Calculated properties

Within HSE06//r2SCAN+rVV10, the removal of one surface atom as H2O(g) on pristine a-InGaZnO₄ after adsorption of 3.4 H/nm² (1.16 nm² slab cell) (remark: not checked against measurements; a rebuilt layer, which a real surface needn't reach; an upper bound; one patch of a glass that a learned potential made) is found to have an energy of removal at the most favourable site found, using surface ligands where any are needed of 1.75 eV.